First-principles data

crystal	system	functional	Se–Cl interatomic distance [Å]	Se–S interatomic distance [Å]	θ(Cl–Se–S) [°]
gaseous SeCl(SMe)⁻	doublet, anion of: chloro(methanethiolato)selenium	ωB97X-D3(BJ)	2.869	2.146	94